Calculated properties

a free-standing (110) film of 6 cation layers cut from tetragonal (P42/nmc) ZrO2, indexed on a 3.6 × 3.6 × 5.2 Å cell, with 1 × (3 O replaced by 2 N) on each face per 26 Å² cell | r2SCAN+rVV10 (remark: not checked against measurements; it may have no barrier to the lower form; only metastable) | surface stress f along the 5.08 Å cell axis (f > 0 for tension): -2.97 N/m | surface stress σs perpendicular to the 5.08 Å cell vector (negative if compressive): 0.95 N/m | surface shear stress magnitude along the 5.08 Å cell vector: 0.30 N/m